rev-vdW-DF2 with HSE06 band edges predicts that a Mn atom occupying a Si lattice site (MnSi) in 4H-SiC (space group P63mc, hexagonal) (substitutional 2a site bonded to 4 C, mean bond length at the site 1.88 Å, atoms exchanged with the pure elemental phases) (remark: not checked against measurements) has a defect formation energy at mid-gap of 3.03 eV and a favoured charge state with the Fermi energy at the middle of the band gap of 1 e. HSE06 on r²SCAN geometries gives an In atom (bonded to 6 O at 2.13 to 2.45 Å) in a-In-Ga-O (cation ratio In:Ga = 3:1) (no defects, quench #2) (remark: such values missed their lab check, which had only other elements; a learned potential made the glass) a C_Q(¹¹⁵In) of -111 MHz. r²SCAN with a full core hole predicts that an O atom (neighbours Zn at 1.89 Å (which has 3 O), In at 2.18 Å (5 O), In at 2.27 Å (5 O), In at 2.27 Å (5 O); 2.61 Å from the defect) at an O vacancy (charge +2; the missing O was bonded to 2 In and 2 Zn; nearest metals Zn at 2.3 Å, In at 2.6 Å, Zn at 2.8 Å, In at 2.8 Å and Ga at 3.1 Å) in amorphous In-Ga-Zn-O (In:Ga:Zn = 5:1:3) (1 eV broadening, energies calibrated against the measured ZnO peak) (remark: not checked against measurements; a learned potential made the glass; includes a lasting rearrangement of the glass) has a X-ray absorption cross section at the single peak of the oxygen K edge of 1.32 Mb. r²SCAN+rVV10 gives a C atom (in C9H17N2O3Zr; bonded to 2 H, N and O) of the adsorbed product of the step O-Zr(C5H5)(NMe2)2* + O3 → O-Zr(C5H5)(NMe2)(NMeCH2-OOOH)* (earlier: ZrCp(NMe2)3 binds at O-H and loses NMe2 as HNMe2) on α-cristobalite SiO2(101) slab with single (Q3) silanols at a coverage of 4.9 nm⁻² (surface coverage 0.61 nm⁻²) (remark: the product may have lower forms) a C–H bond length of 1.10 Å, a C–N bond length of 1.42 Å, a C–O bond length of 1.45 Å and a vertical offset Δz from the highest non-H atom of the pre-adsorption surface of 1.4 Å.